Calculated properties

Formula, Theory, Remark, ΔE_diss(0 K) [eV]
gas-phase dissociation Hf(allyl)(NMe2)3⁺ → Hf(allyl)(NMe2)2 + NMe2⁺ (rearranged), ωB97M-V//ωB97X-D3(BJ), not checked against measurements, 2.66